First-principles data

ωB97X-D3(BJ) gives gaseous NbCl5(OMe2) (name: pentachloro(dimethyl ether)niobium) a shortest Nb-Cl distance (center to ligand) of 2.239 Å, a longest Nb-Cl distance (center to ligand) of 2.313 Å, a Nb-O distance of 2.308 Å, a smallest Cl-Nb-Cl angle of 88 degrees, a largest Cl-Nb-Cl angle of 166 degrees and a smallest Cl-Nb-O angle of 82 degrees.